DFT results

InAlGa2O6 (R3) was studied in MACE-MPA-0 (machine-learned potential), where its formation energy per atom equals -2.19 eV/atom.
InGaAl2P4 (R3m) was studied in PBEsol, where its formation energy per atom equals -0.42 eV/atom.